First-principles data

| crystal | case | theory | remark | O 1s binding energy relative to the average for oxygen in the defect-free film [eV] |
|---|---|---|---|---|
| amorphous InGaZnO4 (cooled at 270 K/ps) | O atom (of a hydroxyl; neighbours Ga at 1.87 Å (which has 4 O), In at 2.26 Å (6 O); H at 0.983 Å; 0.98 Å from the defect) at interstitial H (charge +1; as a hydroxyl; nearest metals Ga at 2.4 Å, Ga at 2.6 Å, In at 2.7 Å, In at 2.8 Å and Ga at 2.9 Å) | HSE06 ΔSCF on r2SCAN geometries | a learned potential made the glass; without the cell's charged background, about 0.2 eV higher per unit of positive charge | 2.02 |